Computed values

a mean-field microkinetic model on rev-vdW-DF2 (worse than guessing on published processes) predicts that thermal ALD of WSi2 on Si-terminated tetragonal WSi2(112) using WOF4, SiCl4 and H2 in sequence (doses: 10 Pa for 2 s then 100 Pa for 10 s then 100 Pa for 10 s, with 5 s purges) (remark: this model missed its lab check; some by-products' volatility is assumed; saturation is unsure, as dense layers rebuild the surface; no growth of WSi2, with solid SiO2 favoured; that may be false, as this functional puts deposition too far uphill) has a net growth per cycle (GPC) of Si at 200 °C of 0.00 atoms/nm² and a net growth per cycle (GPC) of W at 200 °C of 0.0066 atoms/nm².
a mean-field microkinetic model on optB88-vdW//rev-vdW-DF2 (worse than guessing on published processes) predicts that the thermal ALD cycle TiF4 → purge → SiH3Cl → purge for Ti5Si3 on the Si/Ti-terminated (0001) surface of Ti5Si3 (doses: 10 Pa for 2 s then 100 Pa for 10 s, with 5 s purges) (remark: this model missed its lab check; some by-products' volatility is assumed; self-limited growth, off the film's composition; the amount may depend on the film's assumed reach; the outcome rests on a by-product's vapour pressure, which is very unsure) has a net growth per cycle (GPC) of Si at 400 °C of 26 atoms/nm² and a net growth per cycle (GPC) of Ti at 400 °C of 13 atoms/nm².
a mean-field microkinetic model on rev-vdW-DF2 (worse than guessing on published processes) gives thermal ALD of TiSi2 on Si/Ti-terminated C54-TiSi2(131) (axes a < b < c) from TiCpCl3, then SiH4 (doses: 10 Pa for 2 s then 100 Pa for 10 s, with 5 s purges) (remark: this model missed its lab check; the model has no sink for the precursor's carbon, so any that stays limits growth; saturation is unsure, as dense layers rebuild the surface; no growth of TiSi2, with solid SiC favoured; that may be false, as this functional puts deposition too far uphill) a net growth per cycle (GPC) of Si at 400 °C of 0.00 atoms/nm² and a net growth per cycle (GPC) of Ti at 400 °C of 0.00 atoms/nm².